First-principles data

formula & symmetry & case & method & longest distance from Se to its first shell of neighbours [Å] & strain normal to the (001) plane [%] \\
\hline
orthorhombic NbCu$_3$Se$_2$S$_2$ & Cmm2, orthorhombic & +0.5% biaxial strain in the (001) plane & r2SCAN meta-GGA & 2.487 & -0.154 \\